First-principles data

HISS gives the Co-Cu-Ni compound Co₃CuNi₄ in Cm a theoretical energy band gap of 0.00 eV.

PET-OMAD-S (machine-learned potential) gives magnesium scandium platinum silicide (MgScPt₄Si₂) in Amm2 a formation energy per atom of -0.99 eV atom⁻¹.